Calculations on CoFeGa2Mn8 in P-1, #2 with PBEsol+DMFT yield a largest long-lived d-shell local moment in the paramagnetic state of 1.588 μ_B, a max. d-shell μ_inst of 2.494 μ_B and a mass enhancement m*/m of 2.796.